Simulation summary

| Compound | Space group | System | Method | Remark | Result |
|---|---|---|---|---|---|
| thermal atomic layer deposition of iridium on Ir(100) from iridium acetylacetonate (Ir(acac)3) and H<sub>2</sub> | - | doses: 10 Pa for 2 s then 100 Pa for 10 s, with 5 s purges, acac: acetylacetonate | a mean-field microkinetic model on optB88-vdW//rev-vdW-DF2 (worse than guessing on published processes) | this model missed its lab check; the model has no sink for the precursor's carbon, so any that stays limits growth; saturation is unsure, as dense layers rebuild the surface | lowest temperature of the ALD window (scanned from 50 to 400 °C) 250 °C |
| wurtzite gallium nitride | P6<sub>3</sub>mc | Si substituting for Ga complexed with Li substituting for Ga, charge 0, Cs symmetry, local vibrational mode: the 7th highest of 11, in a phonon gap | r²SCAN | its lab check passed, but had no case like this | harmonic wavenumber 405 cm-1; harmonic wavenumber (³⁰Si in place of ²⁸Si at the defect's Si) 399 cm-1; harmonic wavenumber (⁶Li in place of ⁷Li at the defect's Li) 406 cm-1; harmonic wavenumber (¹⁵N in place of ¹⁴N at an N 1.79 Å from the defect's Si) 404 cm-1 |
| α-cristobalite SiO2(101) with 4.9 single silanols per nm² | - | band of the Si-O stretch of O bonded to Hf and Si (mixed with the O-C stretch of CH2 bonded to C and O; one mode per cell) at the reacting site after the step O-H* + Hf(OEt)4 → O-Hf(OEt)3* + EtOH, 1.6 nm² cell | rev-vdW-DF2 | such values missed their lab check in r2SCAN+rVV10; the product may have lower forms | harmonic wavenumber 1029 cm-1 |
| Rh(100) with adsorbed CO<sub>2</sub> | - | - | optB88-vdW//rev-vdW-DF2 | the same calculation in rev-vdW-DF2 missed its lab check on binding energies | harmonic free energy of adsorption at 10 Pa (200 °C) 0.76 eV; harmonic free energy of adsorption at 10 Pa (300 °C) 1.00 eV; harmonic free energy of adsorption at 10 Pa (400 °C) 1.25 eV |
| HfO<sub>2</sub> (hafnia) | Pca2<sub>1</sub> | Y substituting for Hf complexed with F substituting for O, charge +1, spin 1/2, on the O site with 3 Hf at a mean 2.10 Å, about C1 symmetry, nucleus: Y with 6 O at 2.19 to 2.36 Å and 1 F at 2.20 Å, part of the defect, 2.36 Å from the atom with the most spin | PBEsol on HSE06 geometries | the electron may be partly the host's own; the isotropic part lacks core polarization | isotropic ⁸⁹Y hyperfine coupling a 1.37 MHz; axial ⁸⁹Y hyperfine coupling b (A∥ = a + 2b) -0.52 MHz |
| (111)-oriented polar orthorhombic Hf<sub>0.5</sub>Zr<sub>0.5</sub>O<sub>2</sub> (space group Pca2_1) between short-circuited (0001)-oriented ruthenium electrodes | - | 6 cation planes thick, ordered alloy, hcp Ru strained to fit the film, abrupt single-domain model, polarization counted from cubic fluorite, with Mo in place of the metal of the electrode's first plane at its top interface, polarized away from the top interface, at the interface that the polarization points away from | r²SCAN+rVV10 | not checked against measurements | areal density of contacts from the film's Zr to the electrode's Mo 15.5 per nm²; shortest length of contacts from the film's Zr to the electrode's Mo 3.03 Å; mean length of contacts from the film's Zr to the electrode's Mo 3.38 Å |
| amorphous Ga-Zn oxide (Ga:Zn = 2:1) | - | O atom (bonded to 2 Ga and 1 Zn; 2.64 Å from the defect) at an O vacancy holding two H (charge 0; as two H on metals; the missing O was bonded to 3 Ga; nearest metals Ga at 1.8 Å, Ga at 2.1 Å, Ga at 2.2 Å, Zn at 3.4 Å and Ga at 3.5 Å) | HSE06 on r²SCAN geometries | such values missed their lab check; a learned potential made the glass | quadrupole coupling C_Q of ¹⁷O -5.41 MHz |
| 2H-MoTe<sub>2</sub> (space group P63/mmc) with Sb replacing 2.08% of the Te atoms (5.4×10²⁰ cm⁻³) | - | bulk layered compound, periodic impurities in the neutral charge state, lattice vectors from r2SCAN+rVV10 before doping, SOC off | r²SCAN on r²SCAN+rVV10 geometries | the same calculation in HSE06 missed its lab check | optical effective mass along c (undoped host with as many holes in rigid bands) 2.08 m_e; optical effective mass perpendicular to c (undoped host with as many holes in rigid bands) 1.04 m_e |
| Al<sub>3</sub>Ta (tantalum trialuminide) | I4/mmm | vacant Al site complexed with interstitial N, vacancy on the 4d Al site of the D0₂₂ structure | PBEsol + defect scattering theory | not checked against measurements; only the initial slope, as a whole at.% may add far less; spin-orbit coupling would change it | residual resistivity in the dilute limit (averaged over directions) 212 μΩ cm per at.% |
| the reaction HCHO* → HCO* + H* on Ru(0001) precovered with 0.6 cymene per nm² | - | 1.59 nm² cell, cymene: p-cymene | rev-vdW-DF2 | - | C-H distance in the transition state (breaking bond) 1.55 Å; magnitude of the transition state's imaginary frequency (rigid slab) 673 cm-1; net Bader charge on the adsorbate in the transition state -0.66 e; zero-point correction to the forward barrier -0.15 eV |
| TiC/Ga<sub>0.67</sub>Sc<sub>0.33</sub>N/TiC stack in short circuit ((0001)-oriented wurtzite film, Ti-terminated (111) electrodes) | - | 8 cation planes, ordered alloy, rarer cation in zigzag chains, TiC (rock salt) strained to fit, one domain, plane index increasing along P from the interface it points away from | r²SCAN+rVV10 | not checked against measurements; the electrode is strained by up to 6.3%; an interface reacted | mean cation Bader charge in cation plane 1 1.08 e; mean cation Bader charge in cation plane 2 1.66 e; mean cation Bader charge in cation plane 3 1.70 e; mean cation Bader charge in cation plane 4 1.70 e; mean cation Bader charge in cation plane 5 1.70 e; mean cation Bader charge in cation plane 6 1.68 e |
| gas-phase reaction of RhH(PF<sub>3</sub>)<sub>3</sub> with SiH<sub>4</sub> giving the oxidative-addition product RhH<sub>2</sub>(SiH<sub>3</sub>)(PF<sub>3</sub>)<sub>3</sub> | - | - | transition-state theory with Eckart tunneling on r²SCAN-D4//ωB97X-D3(BJ) | the same calculation in ωB97M-V missed its lab check on rates; a far lower saddle may exist; overstated, as the saddle lies below the reactants; may be far slower at low pressure | log10 of the rate constant in cm³ molecule⁻¹ s⁻¹ (100 °C, high-pressure limit) -9.4; log10 of the rate constant in cm³ molecule⁻¹ s⁻¹ (200 °C, high-pressure limit) -9.5; log10 of the rate constant in cm³ molecule⁻¹ s⁻¹ (300 °C, high-pressure limit) -9.8; log10 of the rate constant in cm³ molecule⁻¹ s⁻¹ (400 °C, high-pressure limit) -10.3 |
| 2H-aluminum nitride | - | Zn substituting for Al complexed with Y substituting for Al, charge +1, spin 1, about C1 symmetry, nucleus: Al with 4 N at 1.87 to 1.91 Å, 4.61 Å from the atom with the most spin | HSE06 | the isotropic part lacks core polarization | principal ²⁷Al hyperfine value (smallest in size) -11.2 MHz; principal ²⁷Al hyperfine value (middle in size) -12.7 MHz; principal ²⁷Al hyperfine value (largest in size) -13.0 MHz |
| RhAl (rhodium aluminide) | Pm-3m | tungsten atoms randomly occupying rhodium lattice sites, mean over directions with stationary atoms, defect-to-lattice-site ratio 6.1:100, or 12% of the rhodium positions | PBEsol + Kubo-Greenwood | - | residual resistivity 135 μΩ cm; residual resistivity per defect concentration 22 μΩ cm per % of sites |
| AlAs (aluminum arsenide) | F-43m | stretched along [111] with all other stress components relaxed to a constant 4 GPa hydrostatic pressure, stress and strain in excess of their hydrostatic values | r²SCAN | on a k-mesh that may miss the band edges | calculated band gap (at 12.5% tensile strain) 1.03 eV; calculated band gap (at 15% tensile strain) 0.66 eV; calculated band gap (at 17.5% tensile strain) 0.37 eV; calculated band gap (at 20% tensile strain) 0.19 eV; calculated band gap (at 22.5% tensile strain) 0.13 eV |
| 2H-molybdenum disulphide | P6<sub>3</sub>/mmc | P substituting for S complexed with C substituting for S, 2H polytype, at the measured lattice, charge -1, atom: P with 1 C at 2.10 Å and 3 Mo at 2.43 Å, part of the defect | PBEsol ΔSCF on r²SCAN geometries | such values missed their lab check, which had only other elements | core-level P 2p binding-energy shift (relative to P on S's site at charge -1) 0.70 eV |